formula; case; theory; remark; result
gas-phase dissociative electron attachment e⁻ + NHEt → CH2=NH + CH3⁻; parent molecule: ethylaminyl radical; ωB97M-V//ωB97X-D3(BJ); not checked against measurements; thermochemical threshold at 0 K 0.85 eV
H-terminated Si(100)-(2×1), one H per dimer atom, after substituting Cl for 3.4 H per nm²; 1.18 nm² cell; r2SCAN+rVV10; this method missed its lab check on level shifts; "slab VBM vs. vacuum -5.89 eV; vacuum-aligned CBM energy of the slab -4.50 eV"
Σ11 (113)[1-10] symmetric tilt grain boundary in rock-salt TiC; -; r²SCAN; not checked against measurements; ideal work of separation 4.84 J m⁻²
melt-quenched amorphous InGaZnO4 (quench rate 3 K/ps); "Zn atom (neighbours O at 1.92, 1.96, 1.99 and 2.20 Å; H at 1.68 Å; nearest metal Ga at 2.99 Å; 1.68 Å from the defect) at interstitial H (charge 0; as H on metal; nearest metals Zn at 1.7 Å, Ga at 2.1 Å, Ga at 2.6 Å, In at 2.9 Å and In at 3.3 Å)"; LAK on r2SCAN geometries; "a learned potential made the glass; the structure isn't a minimum in HSE06; the isotropic part lacks core polarization; this form is never the stable one in HSE06"; "⁶⁷Zn Fermi contact coupling constant -65.0 MHz; smallest-magnitude principal value of the ⁶⁷Zn hyperfine tensor -45.4 MHz; principal ⁶⁷Zn HFCC (middle in magnitude) -59.8 MHz; ⁶⁷Zn hyperfine principal value (largest in magnitude) -89.8 MHz"